Computed values

According to DFT (PBEsol), PtPdSi2 (Pmn21) has a formation enthalpy of -0.67 eV per atom. According to PET-OMat-S (machine-learned potential), cubic MoP (#216) has a formation enthalpy of 0.22 eV per atom. According to DFT-LDA, trigonal InGaNSb (#156) has a formation enthalpy of -0.10 eV per atom. At the PET-OMAD-S (machine-learned potential) level, Ta2As3 (Pnma) shows a formation enthalpy of -0.38 eV per atom.